Computed values

We ran DFT-r2SCAN on Y2V4Al3N3 (space group C2/c) and found that its E_hull is 46 meV per atom.

We ran r2SCAN with spin–orbit coupling on holes in Ca₃W₂N₆ (space group I4/mmm, No. 139) (remark: The undoped crystal's own electrons and holes change the coefficient by 10 μV/K or more up to 10²¹ per cm³ at 300 K, up to 10²¹ at 600 K and up to 10²¹ at 900 K, and the second set's often at heavier doping and lower temperature too. Those values hang on the overlap, and on giving electrons and holes the same relaxation time. r2SCAN can close a real gap. HSE06 gives these bands no gap) and found that its S (300 K, doping 1e+20 cm⁻³) is 4 uV/K.